Simulation summary

With r2SCAN+rVV10, we obtain for tricarbonyl(cycloheptatriene)molybdenum adsorbed on bare copper(111) (A = 0.88 nm² per cell) (remark: the adsorbed molecule has a nearly broken bond) a shortest distance from the molecule's C to the surface's Cu of 2.12 Å, a shortest distance from the molecule's Mo to the surface's Cu of 2.75 Å, a maximum Mo-C bond elongation upon adsorption of 56 % and a net Bader charge of the adsorbed molecule of -0.42 e.